DFT results

[HSE06 on r2SCAN geometries] I-doped SnO2 (P42/mnm, 3.12% of O sites substituted, 1.7×10²¹ cm⁻³), periodic array of neutral dopants, at the undoped r2SCAN lattice, site symmetry m, no spin-orbit coupling (remark: this method missed its lab check; the host is distorted throughout the cell; another form is close in energy, and other methods may prefer it): calculated change in the band gap on doping (between the host-like band edges) = 0.090 eV
[LAK on r2SCAN+rVV10 geometries] MoSe2 (2H polytype, P63/mmc) containing 6.7×10²⁰ Br atoms per cm³ on 2.08% of its Se lattice sites, bulk layered crystal, periodic array of neutral dopants, at the undoped r2SCAN+rVV10 lattice, no spin-orbit coupling (remark: the same calculation in HSE06 missed its lab check): calculated change in the band gap on doping (between the host-like band edges) = -0.040 eV
[TASK on r2SCAN geometries] CdTe (F-43m) with As replacing 6.25% of the Te atoms (9.0×10²⁰ cm⁻³), periodic array of neutral dopants, at the undoped r2SCAN+rVV10 lattice, no spin-orbit coupling (remark: the same calculation in HSE06 missed its lab check): calculated change in the band gap on doping (between the host-like band edges) = -0.106 eV
[LAK on r2SCAN geometries] Pmc21 MgZnO2 doped with 2.6×10^21 cm^-3 In on Mg sites (12.5% substitution), ordered alloy, periodic array of neutral dopants, at the undoped r2SCAN lattice, no spin-orbit coupling (remark: the same calculation in HSE06 missed its lab check): calculated change in the band gap on doping (between the host-like band edges) = -0.413 eV